{"formula": "Pt(111)/wz-Al0.67Sc0.33N(0001)/Pt(111) heterostructure under short-circuit conditions", "case": "8 cation planes thick, ordered alloy with zigzag chains of the rarer cation, fcc Pt strained to fit the film, abrupt single-domain model, with 2/3 N added for each outermost cation at its top interface", "xc": "TASK on r²SCAN+rVV10 geometries", "remark": "not checked against measurements; an electrode reconstructed", "polarisation-induced change in mean electron barrier Δφn (both interfaces, up state minus down state) [eV]": -0.23}